Calculated properties

Calculations on amorphous silicon lanthanum strontium oxide (Si0.56La0.35Sr0.09O1.735) with r2SCAN+rVV10 (remark: a learned potential made the glass; this method failed its lab check; its conductivities tend to be low) yield a vibrational thermal conductivity at 100 K in the Allen–Feldman model of 0.359 W m-1 K-1, a vibrational thermal conductivity at 150 K in the Allen–Feldman model of 0.465 W m-1 K-1, a vibrational thermal conductivity at 200 K in the Allen–Feldman model of 0.537 W m-1 K-1, a vibrational thermal conductivity at 250 K in the Allen–Feldman model of 0.587 W m-1 K-1, a vibrational thermal conductivity at 400 K in the Allen–Feldman model of 0.677 W m-1 K-1 and a vibrational thermal conductivity at 500 K in the Allen–Feldman model of 0.709 W m-1 K-1.
Calculations on a-Si29.1Al7.7O49.9N13.3 with r2SCAN+rVV10 (remark: a learned potential made the glass; this method failed its lab check; its conductivities tend to be low) yield a vibrational thermal conductivity at 100 K in the Allen–Feldman model of 0.457 W m-1 K-1, a vibrational thermal conductivity at 150 K in the Allen–Feldman model of 0.681 W m-1 K-1, a vibrational thermal conductivity at 200 K in the Allen–Feldman model of 0.845 W m-1 K-1, a vibrational thermal conductivity at 250 K in the Allen–Feldman model of 0.965 W m-1 K-1, a vibrational thermal conductivity at 400 K in the Allen–Feldman model of 1.18 W m-1 K-1 and a vibrational thermal conductivity at 500 K in the Allen–Feldman model of 1.26 W m-1 K-1.